Computed values

PBEsol on HSE06 geometries predicts that an As-for-Si substitution paired with an interstitial F atom in alpha-quartz silicon dioxide [P3<sub>2</sub>21] (charge -1, spin 1/2, about C1 symmetry, nucleus: O with 2 Si at 1.61 to 1.63 Å, 4.24 Å from the atom with the most spin) (remark: this charge is never the stable one) has a ¹⁷O isotropic hyperfine coupling constant of -4.92 MHz, a ¹⁷O anisotropic hfi parameter (A∥ − a)/2 of -2.40 MHz, a ¹⁷O C<sub>Q</sub> of -4.45 MHz and a N↑ − N↓ in the atom's Voronoi cell of 0.014 electrons.